DFT results

When Ba$_{2}$MgCd$_{3}$Ge$_{4}$ (C222, No. 21) (+0.5% (001) biaxial strain) is calculated with r2SCAN (remark: without LO-TO splitting), the highest zone-center phonon is 237 cm-1.
When MgPt$_{5}$ (Cmmm, No. 65) ([100] axis strained uniaxially by -0.75%) is calculated with r2SCAN (remark: without LO-TO splitting), the highest zone-center phonon is 292 cm-1.
When As$_{3}$BN$_{4}$ (P-43m, No. 215) is calculated with PBEsol (remark: without LO-TO splitting), the highest zone-center phonon is 758 cm-1.
We ran vdW-DF3-opt2 on BaCu$_{2}$Si$_{2}$N (I4/mmm, No. 139) (remark: without LO-TO splitting) and found that its highest zone-center phonon is 924 cm-1.
When wurtzite BeS (P6$_{3}$mc, No. 186) is calculated with PBEsol (remark: without LO-TO splitting), the highest zone-center phonon is 610 cm-1.
When AgTlI2 (I4/mcm) (at 4 GPa) is calculated with PBEsol (remark: without LO-TO splitting), the highest zone-center phonon is 155 cm-1.
When MgHg$_{6}$Te$_{7}$ (R3m, No. 160) ([0001] axis strained uniaxially by +0.8%) is calculated with r2SCAN (remark: without LO-TO splitting), the highest zone-center phonon is 253 cm-1.
When NaZr$_{2}$AsTe$_{2}$ (R-3m, No. 166) is calculated with HISS (remark: without LO-TO splitting), the highest zone-center phonon is 261 cm-1.
We ran SevenNet-0 (machine-learned potential) on TiPdIrAu (I-4m2, No. 119) (remark: without LO-TO splitting) and found that its highest zone-center phonon is 150 cm-1.
We ran r²SCAN+rVV10 on GeF$_{2}$ (P2$_{1}$2$_{1}$2$_{1}$, No. 19) (remark: without LO-TO splitting) and found that its highest zone-center phonon is 548 cm-1.
When KZrO$_{3}$ (C2/m, No. 12) is calculated with PBEsol (remark: without LO-TO splitting), the highest zone-center phonon is 970 cm-1.
We ran PBEsol on TiPt2In (Fm-3m) (remark: without LO-TO splitting) and found that its highest zone-center phonon is 182 cm-1.
When NbW$_{2}$Ir$_{3}$ (P4/mmm, No. 123) is calculated with PET-OMat-S (machine-learned potential) (remark: without LO-TO splitting), the highest zone-center phonon is 216 cm-1.
We ran r2SCAN on Ba$_{2}$Mg$_{3}$In (R-3m, No. 166) (remark: without LO-TO splitting) and found that its highest zone-center phonon is 216 cm-1.
We ran SevenNet-l3i5 (machine-learned potential) on SnGe$_{3}$ (R-3m, No. 166) ([11-20] axis strained uniaxially by +3%) (remark: without LO-TO splitting) and found that its highest zone-center phonon is 223 cm-1.
When Zn2STe (P3m1) (+2.4% biaxial strain in the (11-20) plane, other dimensions held) is calculated with PBEsol (remark: without LO-TO splitting), the highest zone-center phonon is 303 cm-1.
When LaZnGa2 (R-3m) (on the lattice of LaAuGa2) is calculated with PBEsol (remark: without LO-TO splitting), the highest zone-center phonon is 185 cm-1.
We ran r2SCAN on Cs$_{2}$Rb$_{3}$H$_{5}$ (C2/m, No. 12) (remark: without LO-TO splitting) and found that its highest zone-center phonon is 818 cm-1.
When Nb2InC MAX phase (P63/mmc) is calculated with PBEsol (remark: without LO-TO splitting), the highest zone-center phonon is 651 cm-1.
We ran r2SCAN on LuCr$_{2}$Si$_{2}$ (I4/mmm, No. 139) (remark: without LO-TO splitting) and found that its highest zone-center phonon is 437 cm-1.
When Cd2Mg2S3Se (Pmm2) (at 2 GPa) is calculated with r2SCAN (remark: without LO-TO splitting), the highest zone-center phonon is 384 cm-1.
We ran r2SCAN on SrCaIr$_{2}$Fe$_{2}$Ge$_{4}$ (C222, No. 21) (remark: without LO-TO splitting) and found that its highest zone-center phonon is 249 cm-1.
We ran MACE-MPA-0 (machine-learned potential) on BaMgAu$_{2}$Zn (I-4m2, No. 119) (remark: without LO-TO splitting) and found that its highest zone-center phonon is 206 cm-1.
We ran PBEsol on Pb$_{5}$S$_{3}$Se$_{2}$ (Immm, No. 71) (remark: without LO-TO splitting) and found that its highest zone-center phonon is 213 cm-1.
We ran HSEsol on Ta2PtPd (Cmmm) (+1% biaxial strain in the (001) plane) (remark: without LO-TO splitting) and found that its highest zone-center phonon is 204 cm-1.
When Cr$_{2}$Ni (Fmmm, No. 69) is calculated with HSEsol (remark: without LO-TO splitting), the highest zone-center phonon is 354 cm-1.
When PtCd$_{2}$ (Cmcm, No. 63) is calculated with PET-OMAD-S (machine-learned potential) (remark: without LO-TO splitting), the highest zone-center phonon is 174 cm-1.
We ran SevenNet-0 (machine-learned potential) on CaLa2Li3 (P4/mmm) (remark: without LO-TO splitting) and found that its highest zone-center phonon is 261 cm-1.
We ran r2SCAN on Cd3ZnSe4 (I-42m) (remark: without LO-TO splitting) and found that its highest zone-center phonon is 202 cm-1.
When LaNiCuGa (R3m, No. 160) is calculated with PBEsol (remark: without LO-TO splitting), the highest zone-center phonon is 237 cm-1.
When Cs$_{2}$Ag$_{2}$SeTe (P4mm, No. 99) is calculated with SevenNet-0 (machine-learned potential) (remark: without LO-TO splitting), the highest zone-center phonon is 99 cm-1.
When Cs$_{2}$K$_{2}$Cd$_{4}$AsP$_{3}$ (Cm, No. 8) (under 1 GPa pressure) is calculated with CHGNet 0.3.0 (machine-learned potential) (remark: without LO-TO splitting), the highest zone-center phonon is 223 cm-1.